Computed values

At the HSE06 (partly with r²SCAN force constants) + T-matrix and Boltzmann transport level, a substitutional antimony impurity at the zinc site in ZnInGaO4 in R3m, rhombohedral (ordered structure, +3 charge state, defect concentration 1×10²⁰ cm⁻³, electron-phonon scattering neglected) (remark: the same calculation in r2SCAN missed its lab check on dopants that give free carriers; the defect's scattering is probably a little low; the real, disordered material conducts heat much less well) shows a mean inverse phonon lifetime at 0.5 THz from defect-induced force-constant changes alone of 0.082 ns⁻¹, a mean inverse phonon lifetime at 1 THz from defect-induced force-constant changes alone of 1.4 ns⁻¹, a mean inverse phonon lifetime at 1.5 THz from defect-induced force-constant changes alone of 11 ns⁻¹, a mean inverse phonon lifetime at 2 THz from defect-induced force-constant changes alone of 67 ns⁻¹, a mean inverse phonon lifetime at 3 THz from defect-induced force-constant changes alone of 78 ns⁻¹ and a mean inverse phonon lifetime at 4 THz from defect-induced force-constant changes alone of 94 ns⁻¹.
According to r²SCAN ΔSCF, the vacancy-hydrogen pair (V_Si–H_i) in alpha-quartz SiO2 in P3221, trigonal (charge -1, atom: O with 1 Si at 1.56 Å, 1.4 Å from the defect) (remark: such values missed their lab check) has a ΔBE(O 1s) vs. defect-free bulk of -3.89 eV, an O 1s BE shift due to initial-state effects, relative to the perfect lattice of -3.35 eV and a final-state contribution to the O 1s core-level shift relative to the perfect crystal of -0.54 eV.